First-principles data

Formula & System & Theory & Remark & Lowest-formation-energy charge state, E$_{F}$ at VBM of β-Ga$_{2}$O$_{3}$ [e] & Thermodynamically stable charge state with Fermi level at the conduction band edge of β-Ga$_{2}$O$_{3}$ [e] \\
\hline
vacant oxygen site near the boundary between amorphous SiO$_{2}$ and the ($\bar{2}$01) face of β-phase Ga$_{2}$O$_{3}$ & 0.9 Å into β-Ga$_{2}$O$_{3}$ from interface 2, site bonded to 3 Ga & TASK & one site in one model; shallow levels aren't counted & 2 & 0.00 \\